{"formula": "zinc-blende InP", "sg": "F-43m", "case": "Si on In's site next to interstitial H, in its lowest form at each charge", "xc": "DD-r2SCAN", "remark": "the pair may not be bound", "(+2/0) charge transition level above the VBM [eV]": 0.73, "pressure coefficient of the (+2/0) transition level relative to the valence band maximum [meV/GPa]": -41, "pressure dependence of the (+2/0) level depth below E_C, d(E_C − E_T)/dP [meV/GPa]": 129}
{"formula": "bare a-Al2O3 surface", "case": "O atom (bonded to H and C; donating an H bond to O) of intact adsorbed acetic acid, coverage = 0.90/nm2", "xc": "HSE06 ΔSCF on r2SCAN+rVV10 geometries", "remark": "not checked against measurements; one small patch, and a learned potential made the glass; at best metastable, as a reacted form is lower", "O 1s core-level shift with respect to the O atom bound to H and C in gaseous AcOH [eV]": -0.10}
{"formula": "aqueous NbO(OH)2-ONbO(OH)2 + OH⁻ reaction (Nb–O cleavage, Nb2O5 cluster model)", "case": "3 additional explicit water molecules, 1 M etchant, hydrolysis", "xc": "r2SCAN-D4/SMD//B3LYP-D4", "remark": "this method missed its lab check; in ωB97M-V/SMD it lies below a neighboring minimum, so is no barrier from that side; includes the metal's uptake of water; the metal may hold too few waters; forms with a further bridge, which can be much lower, were left out", "transition-state Gibbs energy with respect to the separated reactants (Nb–O scission, 25 °C) [kJ mol⁻¹]": -53.6}
{"formula": "amorphous Ga-Zn mixed oxide with a molar Ga-to-Zn ratio of 5:1", "case": "O atom (bonded to 2 Ga and 1 Zn at 1.79 to 2.01 Å), defect-free quenched configuration #3", "xc": "LAK on r2SCAN geometries", "remark": "such values missed their lab check; a learned potential made the glass; the sign means little, as η is near 1", "C_Q (e²qQ/h) of ¹⁷O [MHz]": 3.76}
{"formula": "(2×1) Ge(100) with one hydrogen atom chemisorbed on each atom of the surface dimers", "case": "etch step (*Ge)GeF3 → *GeF + GeF2(g) (GeF2 leaving; once the site has reacted with 2 HF), in-plane cell area of 1.28 nm²", "xc": "HSE06-D3(BJ)//r2SCAN+rVV10", "remark": "its k-points omit Γ, so the gap may be too wide; may include the relief of strain in an etched pit", "calculated thin-slab E_gap incl. surface states after reaction and desorption of any volatile product [eV]": 1.89, "position of the slab's highest occupied electronic level after the step and loss of any gaseous product (vacuum level set to zero) [eV]": -5.29, "vacuum-referenced energy of the slab's lowest unoccupied state after reaction and desorption of any volatile product [eV]": -3.40}
{"formula": "the reaction Ir(C2H4)2(acac)* → Ir(C2H4)(acac)* + C2H4* on Ir(211) precovered with 7.7 O per nm²", "case": "1.82 nm² cell, acac: acetylacetonate", "xc": "rev-vdW-DF2", "remark": "this method missed its lab check on clean surfaces' barriers; DFT didn't follow the whole path", "E_a from the adsorbed reactant [eV]": 0.87, "transition-state energy relative to the gas-phase reactant [eV]": -1.29}
{"formula": "zinc-blende GaAs", "sg": "F-43m", "case": "C on As's site next to a vacancy of As, charge -1, spin 1/2, about C1 symmetry, nucleus: As with 4 Ga at 2.44 to 2.51 Å, 2.48 Å from the atom with the most spin", "xc": "DD-PBE0 on HSE06 geometries", "remark": "this charge is never the stable one; the isotropic part lacks core polarization", "isotropic hyperfine coupling to arsenic-75 [MHz]": 114, "axial hyperfine interaction parameter b for ⁷⁵As (where A∥ = a + 2b) [MHz]": 17.5}
{"formula": "Ga at the Mo/TiN coincidence phase boundary, (110) plane of Mo against the N-terminated (111) plane of TiN", "case": "A = 0.98 nm² per solute, coincidence lattice of 14:13 surface meshes, azimuthal rotation 0.8°, TiN strained by 0.2% and -2.7%", "xc": "DFT-r2SCAN", "remark": "this method missed its lab check; an idealized interface, with no sites tried inside the TiN; the fracture surfaces are metastable", "Δ(2γ_int) per solute atom in the Rice-Wang model, solute on the TiN fracture surface (negative = embrittling) [eV]": -0.82, "W_sep(segregated) − W_sep(clean) per unit area, solute on the TiN fracture surface [J/m^2]": -0.13}
{"formula": "(111)-stacked superlattice of perovskite-structured CaTiO3 and CaZrO3", "case": "2/2 cation-layer stacking, stress-free", "xc": "r2SCAN+rVV10", "remark": "not checked against measurements", "formation energy relative to 0.5 perovskite CaTiO3 + 0.5 perovskite CaZrO3 [meV per formula unit]": 79.1}
{"formula": "wurtzite GaN", "sg": "P63mc", "case": "Ru on Ga's site, charge -1, spin 2, about Cs symmetry, nucleus: Ga with 4 N at 1.95 Å, 5.22 Å from the atom with the most spin", "xc": "DD-PBE0 on HSE06 geometries", "remark": "the ground state is unsure", "⁶⁹Ga quadrupole coupling constant [MHz]": -0.63, "∫(ρ↑ − ρ↓) dV over the atom's Voronoi cell [electrons]": 0.003}
{"formula": "the aqueous cleavage of the Ge-Ge bond of GeH(OH)2-GeH3 (a cluster model of germanium) by water (helped by NH3)", "case": "3 further explicit waters, etchant at 1 mol/L, associative path", "xc": "r2SCAN-D4/SMD//B3LYP-D4", "remark": "this method missed its lab check; the change with temperature is unreliable; ωB97M-V's barriers for Ge and SiGe are far above those from measured etch rates", "log10(k_Eyring/s⁻¹) per bond at 80 °C with 1 mol/L etchant": -2.5}
{"formula": "Al(N(CH3)2)3 adsorbed on Al-terminated RuAl(100) precovered with 1.9 acac per nm²", "case": "1.61 nm² cell, acac: acetylacetonate", "xc": "rev-vdW-DF2", "remark": "this method missed its lab check on clean surfaces", "E_ad (negative = bound) [eV]": -2.95, "weakening of adsorption relative to the clean surface (positive if weaker) [eV]": 0.01}
{"formula": "Zr(NMe2)4 adsorbed on aminated monoclinic HfO2(001), with 3.8 bridging NH2 and 3.8 bridging OH per nm²", "case": "non-dissociative adsorption, θ = 0.95 nm⁻²", "xc": "r2SCAN+rVV10", "remark": "not checked against measurements; partly dissociated, with a bond stretched by over 18%; the surface is metastable, as it has a lower form", "energy of adsorption, negative when adsorption is favorable [eV]": -1.59}
{"formula": "hydroxylated monoclinic ZrO2(-111) surface (4.5 bridging OH/nm²)", "case": "surface Zr atom (bonded to 6 O and H, and to C of the adsorbate; 1.3 Å below the adsorbate-free surface's top heavy atom) beside intact adsorbed InMe3, coverage = 0.75/nm2", "xc": "HSE06 ΔSCF on r2SCAN+rVV10 geometries", "remark": "its lab check passed, but had no case like this; a bond of the surface opens; less sure for a transition metal in a compound", "ΔBE(Zr 3d5/2) vs. the substrate peak [eV]": 0.34}
{"formula": "rutile titanium(IV) oxide", "sg": "No. 136", "case": "(Al(Ti) + F(O)) complex, charge +1, spin 1/2, about C1 symmetry, nucleus: O with 1 Al at 1.94 Å and 2 Ti at 2.16 to 2.17 Å, with the most spin", "xc": "DFT-HSE06", "isotropic ¹⁷O HFCC [MHz]": -53.0, "electron–nuclear dipolar coupling constant T for ¹⁷O (A∥ = A_iso + 2T) [MHz]": -131, "¹⁷O quadrupolar coupling constant C_Q [MHz]": -14.2, "nuclear quadrupole coupling asymmetry η": 0.12, "∫(ρ↑ − ρ↓) dV over the atom's Voronoi cell [electrons]": 0.884, "s contribution to the site's PAW-sphere spin magnetisation [electrons]": 0.013}
{"formula": "substitutional Ti on the Al site of the Σ9(221)[1-10] symmetric tilt grain boundary in CsCl-type NiAl", "case": "solute coverage 4.06 atoms/nm²", "xc": "LAK + Landauer transport", "remark": "the same calculation in r2SCAN missed its lab check on pure metals' clean boundaries; a lower structure may exist; may not be converged", "Δγ_GB (specific resistance change from the clean GB) [fΩ m²]": 0.25, "areal resistance [fΩ m²]": 1.43, "mean electron reflectance [%]": 60.1, "specific Landauer conductance (per unit area) [×10¹⁵ S/m²]": 0.4214}
{"formula": "TiN/o-Hf0.5Zr0.5O2/TiN stack in short circuit ((001)-oriented Pca2_1 film, Ti-terminated (111) electrodes)", "case": "8 cation planes thick, ordered alloy, rock-salt TiN strained to fit the film, abrupt single-domain model, polarization counted from cubic fluorite, polarized from bottom to top, with one added O atom between cation planes 5 and 6 from the bottom, one per 79 Å², neutral cell, planes counted from the interface that the polarization points away from", "xc": "r2SCAN+rVV10", "remark": "not checked against measurements; the added atom left the layer that it was put in; the film became distorted at an interface", "DOS at the Fermi level in cation layer 7 [per eV per cation]": 0.057, "DOS at the Fermi level in cation layer 8 [per eV per cation]": 0.33}
{"formula": "4H-carborundum", "case": "(Mg(Si) + S(C)) complex, 4H polytype, charge 0, C3v symmetry, local vibrational mode: the 2nd highest of 3, mostly of atoms other than the defect's Mg, 2-fold degenerate, in a phonon gap", "xc": "DFT-r2SCAN", "remark": "its lab check passed, but had no case like this", "harmonic wavenumber ν̃ [cm⁻¹]": 716, "vibrational frequency in the harmonic approximation with magnesium-26 rather than magnesium-24 in the defect center [cm⁻¹]": 714}
{"formula": "a Ga vacancy near the interface of pseudomorphic Al0.5Ga0.5N on GaN(0001)", "case": "4.2 Å into the GaN from interface 2, the N face, (000-1), of GaN against Al0.5Ga0.5N, at a site bonded to 4 N", "xc": "DFT-HSE06", "remark": "one site in one model; the defect moves or rebonds away from this site; this method missed its lab check", "isotropic hyperfine coupling constant A_iso of the 14N nucleus with the most spin density, charge state +4 [MHz]": 62.5}
{"formula": "an O vacancy with added 2 F near the interface of Si4O5N2 on Si(001)", "case": "0.3 Å into the amorphous Si4O5N2 from interface 1", "xc": "DFT-HSE06", "remark": "one site in one model; its depth differs with its charge; this method missed its lab check", "isotropic hyperfine coupling constant A_iso of the 29Si nucleus with the most spin density, charge state +1 [MHz]": -265.5}
{"formula": "diamond cubic elemental silicon", "sg": "No. 227", "case": "(S(Si) + Ni(i)) complex, lowest-energy structure taken separately for each charge", "xc": "DFT-r2SCAN", "relaxation volume ΔV_rel of the +2 charge state, Fermi energy at the valence band edge [Å³]": 7.1, "defect relaxation volume in charge state +2 at E_F = E_CBM [Å³]": 1.4, "(dE_f/dε_∥)_min over orientations, (001) biaxial strain, tension positive, q = +2, E_F = E_VBM [meV/%]": -67, "upper bound over defect orientations of the formation energy change per unit tensile biaxial strain in the (001) plane, charge +2, Fermi level at VBM [meV/%]": -34, "lowest slope of formation energy vs. tensile strain among defect orientations, uniaxial stress along [110], charge +2, Fermi level at the valence band maximum [meV/%]": -58, "maximum strain derivative of the defect formation energy over orientations, uniaxial tension along [110], charge state +2, Fermi level at the VBM [meV/%]": -6}
{"formula": "short-circuited Mo(110)/Pca2_1-Hf0.5Zr0.5O2(001)/Mo(110) heterostructure", "case": "8 cation planes thick, ordered alloy, bcc Mo strained to fit the film, abrupt single-domain model, polarization counted from cubic fluorite, polarized from bottom to top, with one added O atom in the bottom electrode, one per 79 Å², neutral cell", "xc": "PBEsol with a finer k-mesh on r2SCAN+rVV10 geometries", "remark": "not checked against measurements", "ΔE_f(added O), O2 reference at 0 K, uncorrected [eV]": -1.88}
{"formula": "originally bare ZrN(100) in which 4.8 N per nm² were replaced by 3 Cl apiece", "case": "cell area 0.84 nm²", "xc": "r2SCAN+rVV10", "remark": "a rebuilt layer, which a real surface needn't reach", "mean atoms-in-molecules (AIM) charge by Bader partitioning for added Cl with Zr coordination number 2 [e]": -0.66, "average Cl–Zr bond length of added Cl bonded to 2 Zr [angstrom]": 2.536}
{"formula": "ordered Ga0.875Al0.125As", "sg": "No. 216", "case": "point defect P(Al), atomically ordered alloy", "xc": "r2SCAN with HSE06 band edges", "remark": "spin-orbit coupling matters here, and is left out", "(+2/+1) charge transition level above the VBM [eV]": 0.61, "(+2/+1) charge transition level below the CBM [eV]": 0.87, "(+1/0) charge transition level above the VBM [eV]": 1.00, "(+1/0) charge transition level below the CBM [eV]": 0.48}
{"formula": "the reaction MoBr4(g) + 3 SiH3Cl(g) → MoSi2(s) + SiBr4(g) + 3 H2(g) + 3 HCl(g)", "xc": "CCSD(T) with measured sublimation enthalpies and rev-vdW-DF2's formation energy of the solid", "ΔH(298 K) of reaction [eV]": -2.87}
{"formula": "Al3Ni2", "sg": "No. 164", "case": "vanadium diffusion by exchange with a vacancy, substitutional on the Al site, paired with V_Al", "xc": "DFT-r2SCAN", "remark": "this method missed its lab check; an upper bound", "E_a for diffusion at constant c_v [eV]": 0.68}
{"formula": "gas-phase dissociative ionization e⁻ + GeMe3(SMe) → GeMe3 + SMe⁺ (rearranged) + 2 e⁻", "xc": "ωB97M-V//ωB97X-D3(BJ)", "remark": "not checked against measurements", "E_th (thermochemical, 0 K) [eV]": 11.23}
{"formula": "amorphous In-Ga mixed oxide with a molar In-to-Ga ratio of 3:1", "case": "O atom (bonded to 1 In and 2 Ga; 2.92 Å from the defect) at interstitial H (charge +1; as a hydroxyl; nearest metals In at 2.5 Å, In at 2.7 Å, In at 2.9 Å, In at 3.2 Å and In at 3.3 Å)", "xc": "LAK on r2SCAN geometries", "remark": "such values missed their lab check; a learned potential made the glass", "C_Q (e²qQ/h) of ¹⁷O [MHz]": 5.54}
{"formula": "dissociation of adsorbed SiCl3OH into adsorbed SiCl3 and OH on Si-terminated Mo3Si(110) with 11.8 preadsorbed O atoms per nm²", "case": "A = 1.35 nm²", "xc": "harmonic transition-state theory on r2SCAN+rVV10//rev-vdW-DF2", "remark": "the same calculation in rev-vdW-DF2 missed its lab check on clean surfaces' barriers; the layer has a lower arrangement that the search missed; the surface itself rearranges; only an estimate, as no saddle converged", "common logarithm of the reaction probability per surface collision from the gas phase at 300 °C, layer blocking not included": -13.6}
{"formula": "polar tetragonal (P4mm) PbZr0.5Ti0.5O3(001) slab between the (001) faces of two short-circuited palladium electrodes", "case": "16 cation planes thick, ending in (Zr,Ti)O2 below and PbO above, ordered alloy, fcc Pd strained to fit the film, single domain", "xc": "RPBE on r2SCAN+rVV10 geometries", "remark": "not checked against measurements; sensitive to the k-mesh; sensitive to spin; an interface reacted", "ΔΦ_Bn (mean of top and bottom interfaces, up minus down polarization) [eV]": 0.71}
{"formula": "Si dangling bond (backed by three C) with N in place of the Si near the interface of SiO2 on the polar faces of 4H-SiC (model 3)", "case": "0.7 Å inside 4H-SiC from interface 1, SiO2/4H-SiC on the (0001) Si face", "xc": "HISS", "remark": "one site in one model; not checked against measurements", "passivation reaction energy (negative if exothermic) exchanging atoms with N2 molecules and Si (Fermi level at mid-gap of 4H-SiC) [eV]": 3.36}
{"formula": "nickel monosilicide", "sg": "No. 62", "case": "Cd diffusion by exchange with a vacancy, Si-substitutional, in a pair with V_Si, axes chosen so that c > a > b", "xc": "PBEsol on r2SCAN geometries", "remark": "the same calculation in r2SCAN missed its lab check; an upper bound", "E_a for diffusion at constant c_v [eV]": 1.53}